Simulation summary

When the reaction MoH2Cp2* → MoH2(cyclo[CCHCHCHCH])(Cp)* + H* on Mo(110) is calculated with optB88-vdW//rev-vdW-DF2 (remark: the same calculation in rev-vdW-DF2 missed its lab check; it probably has a faster way to split), the energy of the transition state relative to the gas-phase reactant is -3.40 eV.
We ran rev-vdW-DF2 on the dissociation of adsorbed CH3CH(CH3)OH into CH3CH(CH2)OH* and H* on Ru(0001) carrying 0.6 p-cymene per nm² (1.59 nm² cell, cymene: p-cymene) (remark: this method missed its lab check on clean surfaces' barriers; any barrier to entering the layer is left out) and found that its energy of the transition state relative to the gas-phase reactant is -0.16 eV.
When the reaction Si3H8* → SiH3SiH2* + SiH3* on Ni/Si-terminated NiSi(111) precovered with 8.6 CO per nm² (A = 1.16 nm²) is calculated with rev-vdW-DF2 (remark: this method missed its lab check on clean surfaces' barriers; the barrier may be too high, as the path starts above the reactants' lowest state; the surface itself rearranges; the layer rearranges into a higher form than its reference, and a lower one may exist), the energy of the transition state relative to the gas-phase reactant is 2.93 eV and the energy of the transition state less that on the clean surface, both relative to the gas is 3.00 eV.
When the reaction H2O* → OH* + H* on Ir(111) precovered with 2.9 CH2CHCH2 per nm² (1.03 nm² cell) is calculated with optB88-vdW//rev-vdW-DF2 (remark: the same calculation in rev-vdW-DF2 missed its lab check on clean surfaces' barriers; any barrier to entering the layer is left out), the energy of the transition state relative to the gas-phase reactant is 0.28 eV.
We ran r2SCAN+rVV10//rev-vdW-DF2 on O transfer to the surface (WOCl4* → WCl4* + O*) on the Si-terminated (112) slab of tetragonal WSi2 with a preadsorbed H layer of 7.2 atoms nm⁻² (A = 1.24 nm²) (remark: the same calculation in rev-vdW-DF2 missed its lab check on clean surfaces' barriers; the layer rearranges into a higher form than its reference, and a lower one may exist; any barrier to entering the layer is left out; DFT didn't follow the whole path) and found that its energy of the transition state relative to the gas-phase reactant is -0.58 eV.
We ran optB88-vdW//rev-vdW-DF2 on O transfer to the surface (MoO2Br2* → MoOBr2* + O*) on the Si-terminated (112) slab of tetragonal MoSi2 with a preadsorbed Mo layer of 19.4 atoms nm⁻² (A = 1.24 nm²) (remark: the same calculation in rev-vdW-DF2 missed its lab check on clean surfaces' barriers; the barrier may be far too high, as the path may not begin at the reactant's lowest pose) and found that its energy of the transition state relative to the gas-phase reactant is -6.46 eV.
We ran r2SCAN+rVV10//rev-vdW-DF2 on the reaction Rh(EtCp)(cod)* → Rh(EtCp)* + cod* on Rh(211) precovered with 11.2 H per nm² (1.78 nm² cell, cod: 1,5-cyclooctadiene) (remark: the same calculation in rev-vdW-DF2 missed its lab check on clean surfaces' barriers; the barrier may be too high, as the path starts above the reactants' lowest state; a lower path, on which other bonds change too, may exist; DFT didn't follow the whole path; the slab's lower magnetic state isn't used) and found that its energy of the transition state relative to the gas-phase reactant is -1.49 eV.
We ran optB88-vdW//rev-vdW-DF2 on the decomposition of adsorbed Si2H6 to adsorbed SiH3SiH2 and adsorbed H on silicon-terminated C54 TiSi2(111) with 15.4 preadsorbed fluorine atoms per square nanometer (A = 1.36 nm²) (remark: the same calculation in rev-vdW-DF2 missed its lab check on clean surfaces' barriers; the layer has a lower arrangement that the search missed; the surface itself rearranges; counts from the reactant's rearranged layer; the top may be too high, as its layer is in a higher form than the reactant's; may include a further rebuilding of the surface) and found that its energy of the transition state relative to the gas-phase reactant is 1.19 eV.
We ran rev-vdW-DF2 on the I-elimination step SiI3N(C(CH3)(NCH3))(CH3)(ad) → SiI2N(C(CH3)(NCH3))(CH3)(ad) + I(ad) on the Co/Si termination of CoSi2(110) (remark: this method missed its lab check; the saddle has no imaginary mode on a rigid slab; DFT didn't follow the whole path) and found that its energy of the transition state relative to the gas-phase reactant is -0.97 eV.